We ran TASK on an O vacancy near the interface of a SiO2 layer on top of Si3N4 (5.2 Å from interface 2 in a-SiO2, coordinated by 2 Si) (remark: one site in one model; one charge is only metastable; the same calculation in HSE06 missed its lab check) and found that its ε(+1/0) − E_VBM, a-Si3N4 is -0.86 eV.